First-principles data

TiIrRhGa (I-4m2) | PBEsol | near-Fermi-level density of states (DOS, window half-width ≈ 0.2 eV) 0.267 states/eV per atom | average Fermi velocity 6.727 10⁵ m/s
Co₂Lu₂O₃Se₂ (I4/mmm) | PET-OMat-S (machine-learned potential) (remark: not the ground state) | Voigt–Reuss–Hill shear modulus 30.11 GPa | Hill Young's modulus E_H 81.19 GPa | elastic tensor component C11 192.7 GPa | elastic tensor component C12 87.30 GPa | elastic tensor component C13 59.21 GPa | elastic tensor component C33 87.35 GPa